Computed values

Q: What does r2SCAN give for zircon erbium vanadate?
A: The enthalpy of formation is -3.32 eV atom⁻¹.

Task: estimate the r2SCAN+rVV10 result for Sr6PdN (C2/m, monoclinic).
Answer: EFG V_zz (N) -0.39 ×10²¹ V/m², electric field gradient asymmetry η at the nitrogen nucleus 0.10, unsigned quadrupole coupling constant (QCC) of N 0.194 MHz and maximum nitrogen nuclear quadrupole resonance (NQR) frequency 0.151 MHz

Task: estimate the r2SCAN result for TiW3 (Immm, orthorhombic).
Answer: reflectance at 450 nm 54 %, reflectance at 550 nm 56 %, reflectance at 633 nm 59 % and reflectance at 650 nm 60 %

Q: What does r2SCAN give for La7Pd2Zn (P4/mbm, tetragonal)?
A: The unsigned quadrupole coupling constant (QCC) of Zn is 0.750 MHz and the maximum zinc nuclear quadrupole resonance (NQR) frequency is 0.225 MHz.

Task: estimate the r2SCAN result for LaNiZnGe2 (P4/nmm).
Answer: enthalpy of formation -0.69 eV atom⁻¹

Task: estimate the r2SCAN+rVV10 result for Ra3PI2 (C2/m, monoclinic).
Answer: Drude plasma frequency 2.62 eV, square root of the mean-square Fermi velocity 5.09 ×10⁵ m/s, λ × ρ_0 37.8 ×10⁻¹⁶ Ω m², smallest principal plasma frequency 2.46 eV, ω_p,max 2.73 eV and ρλ product along the best axis 35.8 ×10⁻¹⁶ Ω m²

Q: What does r2SCAN give for NaTlO2 (R-3m, rhombohedral)?
A: The bulk modulus B is 89 GPa.

Task: estimate the r2SCAN result for ordered LaGe0.5Si1.5 (Pmm2, orthorhombic).
Answer: enthalpy of formation -0.67 eV atom⁻¹

Q: What does r2SCAN give for ZnGa3 (P4/mmm, tetragonal)?
A: The real part of the dielectric function at 633 nm is -44 and the imaginary permittivity ε″ at 633 nm is 18.

Q: What does r2SCAN+U give for Na2NiGaF7 (Imma)?
A: The bulk modulus B is 69 GPa.

Task: estimate the r2SCAN result for SrCa5Mg2 (Immm).
Answer: C11 23.9 GPa, C12 13.7 GPa, C13 12.1 GPa, C22 32.8 GPa, C23 15.1 GPa and C33 32.0 GPa

Task: estimate the r2SCAN result for Ta3VW4 (P4/mmm, tetragonal) (remark: metallic, and in good metals electrons carry most of the heat).
Answer: κ_el at 300 K from the Wiedemann–Franz relation 86 W/mK, B/G ratio 3.89, speed of sound (longitudinal) 4.50 km/s, shear wave velocity 1.97 km/s, average speed of sound 2.22 km/s, θ_Debye 261 K and minimal lattice thermal conductivity (k_min) 0.73 W/mK